{"compound": "trigonal Nb3TiC2Sn2", "space_group": "P3m1", "method": "r2SCAN", "incompressibility [GPa]": 159}
{"compound": "LiAlC4N4", "space_group": "P-43m", "method": "HSE06", "incompressibility [GPa]": 26}
{"compound": "rhombohedral Co2RuSi2", "space_group": "R3m", "method": "PET-OMat-S (machine-learned potential)", "incompressibility [GPa]": 205}
{"compound": "monoclinic TiW5", "space_group": "C2/m", "method": "PET-OMAD-S (machine-learned potential)", "incompressibility [GPa]": 254}
{"compound": "trigonal Ga2Al4P3As3", "space_group": "P3m1", "method": "GAM", "incompressibility [GPa]": 70}
{"compound": "MoReGaC", "space_group": "P-3m1", "method": "PET-OMat-S (machine-learned potential)", "incompressibility [GPa]": 184}
{"compound": "Au4AgGa", "space_group": "Cmmm", "method": "r2SCAN", "incompressibility [GPa]": 131}
{"compound": "CCrMo", "space_group": "P3m1", "method": "PET-OMat-S (machine-learned potential)", "incompressibility [GPa]": 237}
{"compound": "orthorhombic Co4Pt3Ni", "space_group": "Immm", "method": "SevenNet-l3i5 (machine-learned potential)", "incompressibility [GPa]": 256}
{"compound": "hexagonal TiPdAl", "space_group": "P63/mmc", "method": "PBEsol", "incompressibility [GPa]": 151}
{"compound": "monoclinic Ga2Al2NSb3", "space_group": "C2", "method": "r2SCAN", "incompressibility [GPa]": 73}
{"compound": "cubic indium(II) telluride (InTe)", "space_group": "Fm-3m", "method": "MACE-MPA-0 (machine-learned potential)", "incompressibility [GPa]": 36, "expt.": "bulk modulus = 69.7 GPa (6-coordinate)"}
{"compound": "cubic NbNi4Al", "space_group": "F-43m", "method": "r2SCAN", "incompressibility [GPa]": 215}
{"compound": "rhombohedral RaNiCl6", "space_group": "R-3m", "system": "on the lattice of RaPdCl6", "method": "BEEF-vdW", "incompressibility [GPa]": 13}
{"compound": "orthorhombic HfFe5B2", "space_group": "Immm", "method": "PET-OMat-S (machine-learned potential)", "incompressibility [GPa]": 185}
{"compound": "trigonal Sn2PtS6", "space_group": "P-3m1", "method": "r2SCAN+rVV10", "incompressibility [GPa]": 41}